Computed values

Formula, Space group, Theory, Bulk modulus [GPa]
InAlWO6, P321, r²SCAN+rVV10, 198
Y8Bi7Te9, P-4m2, r²SCAN+rVV10, 64
Li17Zr9N17, R3m, r2SCAN, 135
Y2Sn3Te6, C2/m, r²SCAN+rVV10, 38